Calculations on HfO₂ [I4₁/amd, tetragonal] (temperature: 300, grain: 20) with Boltzmann equation in PET-MAD, on a structure that the potential relaxed and DFT didn't yield a relative coherence contribution to the lattice thermal conductivity at 300 K (BTE, machine-learned potential) of 2.00 %, a relative contribution of four-phonon processes to the scattering of heat-carrying modes at 300 K, from the Boltzmann transport equation with a machine-learned potential of 9.0 %, a thermal-conductivity-weighted median phonon mean free path at 300 K from the BTE with a machine-learning interatomic potential of 29.3 nm, an a-axis lattice thermal conductivity at 300 K (BTE, machine-learned potential) of 16.22 W/(m·K), a BTE-calculated LTC along the b axis at 300 K using a machine-learning force field (MLFF) of 16.22 W/(m·K) and a lattice thermal conductivity along the c axis at 300 K (BTE, MLIP) of 7.87 W/(m·K). When HfO2 (phase not stated) is measured, the thermal conductivity is 1.7 W/(m K) (298 K, typical insulator ceramic, specific gravity 9.0) and the thermal conductivity is 1.67 W/(m K) (311 K). Calculations on Bi₅MgHo₃ [P6₃/mcm, hexagonal] with DFT (r2SCAN) yield a cell volume per atom of 27.8 Å^3/atom. Calculations on AlHg₂CuTe₄ [P222₁, orthorhombic] (temperature: 300) with DFT (r2SCAN) yield an isotopically pure average lattice thermal conductivity at 300 K (r2SCAN, BTE) of 0.63 W/(m·K), a 4ph share of heat-carrying phonon scattering at T = 300 K in r2SCAN of 39 % and a phonon mean free path at which the normalized cumulative κ_L reaches 0.5 (BTE with r2SCAN, T = 300 K) of 7.8 nm. Calculations on GaNiGe [F4̄3m, cubic] with DFT (r2SCAN) yield a ρ of 7.51 g/cm^3, an energy above the convex hull of competing phases of 30 meV atom⁻¹, a cohesive energy of 4.06 eV/atom and an electronic DOS g(E_F) of 0.33 per eV per atom.